Q: What does r²SCAN give for CaCdOS (P63mc)?
A: The formation energy is -1.9 eV per atom.

Task: estimate the SevenNet-0 (machine-learned potential) result for orthorhombic Ca₂ThTe₃S (Amm2, #38).
Answer: formation energy -1.6 eV per atom